Simulation summary

PET-OMAD-S (machine-learned potential) run on CaSeO4 (calcium selenate) in I4_1/amd finished: bulk modulus = 71 GPa
r2SCAN+D3(BJ) run on Zr3S2Se4 in P-3m1 finished: density = 4.908 g/cm³, mean distance to the nearest neighbour = 2.633 Å, lattice constant a = 3.747 Å, lattice constant c = 18.19 Å, mean distance from the Zr site to its 6 nearest neighbours = 2.647 Å
PBEsol run on In5As3SO2 in Pmm2 finished: volume = 26.0 Å³ per atom
HSE06 run on roquesite (copper indium sulfide) finished: lattice constant a = 5.551 Å, lattice constant c = 11.19 Å, density = 4.674 g/cm³, mean distance to the nearest neighbour = 2.378 Å, shortest distance from Cu to its first shell of neighbours = 2.345 Å, longest distance from Cu to its first shell of neighbours = 2.345 Å; vs lab value: a = 5.51 Å (chalcopyrite), density 4.75 g/cm³ (chalcopyrite)